Computed values

With a mean-field microkinetic model on r2SCAN+rVV10//rev-vdW-DF2 (worse than guessing on published processes), we obtain for thermal ALD of Rh on Rh(211) from Rh(EtCp)(chd), then O3, then H2 (doses: 10 Pa for 2 s then 100 Pa for 10 s then 100 Pa for 10 s, with 5 s purges, chd: 1,3-cyclohexadiene) (remark: this model missed its lab check; every site acts as a step edge in the model; the precursor already loosens a ligand as it lands; the model has no sink for the precursor's carbon, so any that stays limits growth; saturation is unsure, as dense layers rebuild the surface; the slab's lower magnetic state isn't used; no growth of Rh; that may be false, as this functional puts deposition too far uphill) a net Rh atom uptake per ALD cycle at 100 °C of 0.017 atoms/nm².
With a mean-field microkinetic model on rev-vdW-DF2 (worse than guessing on published processes), we obtain for thermal atomic layer deposition of RhSi from [RhCl(PF3)2]2 and then SiH4 on the silicon-terminated RhSi(011) surface (MnP structure, b < a < c) (doses: 10 Pa for 2 s then 100 Pa for 10 s, with 5 s purges) (remark: this model missed its lab check; growth from the precursor alone may be false; some by-products' volatility is assumed; saturation is unsure, as dense layers rebuild the surface; self-limited growth, with solid SiP favoured; not yet steady) a net Rh atom uptake per ALD cycle at 300 °C of 2.0 atoms/nm² and a net Si atom uptake per ALD cycle at 300 °C of 2.6 atoms/nm².